Task: estimate the PBEsol+DMFT result for copper(II) selenide (C2/m).
Answer: maximum dynamically screened moment of a d shell in the paramagnetic state 0.005 μB, max. instantaneous d moment 0.368 μB and quasiparticle mass enhancement 1.002

Q: What does r2SCAN give for MnZrO3 (R3c)?
A: The atomic volume is 12.1 Å³/atom.

Task: estimate the SevenNet-0 (machine-learned potential) result for TiMnCo4Pb2 (P4/nmm).
Answer: atomic volume 14.6 Å³/atom

Task: estimate the LDA result for HgIn4P4Te (R3m) (remark: doubtful: it includes the strain energy of another functional's geometry).
Answer: ΔEf -0.17 eV/atom

Q: What does B1WC give for Mg3CrO6 (R3)?
A: The calculated Eg is 2.11 eV.

Q: What does PBEsol give for PbCdSnTe3 (P3m1)?
A: The c33 is 65.33 GPa, the c44 is 24.14 GPa, the Poisson's ratio from the Hill-averaged bulk and shear moduli is 0.322, the polycrystalline longitudinal sound velocity is 3.175 km s⁻¹, the polycrystalline transverse sound velocity is 1.628 km s⁻¹ and the θD^el is 173.9 K.

Q: What does r2SCAN give for Ca2ZnCuO4 (Cmmm)?
A: The reflectivity R(λ = 589 nm) is 27.43 %, the n at 589 nm is 2.102, the optical constant k at λ = 589 nm is 1.401, the n at 193 nm is 1.837 and the optical constant k at λ = 193 nm is 0.746.

Task: estimate the r2SCAN result for Cu3AsTe4 (I-42m) (+3% shear strain between [110] and [001]).
Answer: calculated Eg 0.00 eV

Q: What does rev-vdW-DF2 give for SiGeSb2Se6 (R-3) (R-3 order with 0% unlike pairs)?
A: The atomic volume is 26.6 Å³/atom.

Task: estimate the PBEsol result for TbLiS2 (R-3m).
Answer: atomic volume 19.7 Å³/atom

Q: What does GW (G0W0@HSE06) give for Ge3SbO4F3 (P1)?
A: The calculated lowest direct bandgap is 5.170 eV.

Q: What does BEEF-vdW give for FeNiSb (P-62m) (remark: not the ground state)?
A: The DOS within ~0.2 eV of EF is 0.852 states/eV per atom, the spin polarization ratio near the Fermi energy is -46.11 % and the largest local spin magnetic moment μ_spin is 2.400 μB.

Q: What does r2SCAN give for WAs (I41md) (on the lattice of TaAs)?
A: The DOS within ~0.2 eV of EF is 0.643 states/eV per atom and the mean Fermi velocity ⟨vF⟩ is 3.994 10⁵ m/s.

Q: What does PBEsol give for Cs2NaVI6 (P-3m1)?
A: The bulk modulus is 9 GPa.

Task: estimate the HSE06 result for Mo2IrAg2Pt3 (Pmm2) (-1% uniaxial strain along [001]).
Answer: calculated Eg 0.00 eV

Q: What does MACE-MPA-0 (machine-learned potential) give for Sc5In3 (I4/mmm)?
A: The ΔEf is -0.36 eV/atom.

Task: estimate the PBEsol+DMFT result for VSeS (Pm).
Answer: maximum dynamically screened moment of a d shell in the paramagnetic state 0.540 μB, max. instantaneous d moment 1.870 μB and quasiparticle mass enhancement 1.506

Q: What does r2SCAN-L give for SrZrN2 (I-42d) (at 6 GPa)?
A: The calculated lowest direct bandgap is 2.872 eV.

Q: What does LDA give for Rb3CoH6 (Fm-3m)?
A: The Poisson's ratio from the Hill-averaged bulk and shear moduli is 0.233, the polycrystalline longitudinal sound velocity is 4.047 km s⁻¹, the polycrystalline transverse sound velocity is 2.389 km s⁻¹ and the θD^el is 326.3 K.

Q: What does PBEsol give for CaYSe2 (Imma)?
A: The ΔEf is -1.94 eV/atom.

Q: What does r2SCAN give for Ca4GaTaO8 (Cmmm)?
A: The median ħω of optical transitions is 8.676 eV.

Q: What does LAK give for WAu5 (P-62m)?
A: The DOS within ~0.2 eV of EF is 0.549 states/eV per atom.

Task: estimate the r2SCAN result for Sr2Mg2ZnGa3Si4 (Cm).
Answer: bulk modulus 54 GPa

Task: estimate the PET-OMat-S (machine-learned potential) result for monoclinic gallium(III) sulfide (Cc) (+3.6% biaxial strain in the (001) plane, other dimensions held).
Answer: energy difference ΔE with respect to the unstrained lattice 10.99 meV atom⁻¹ and ⟨σ∥⟩ (tension positive) 2.102 GPa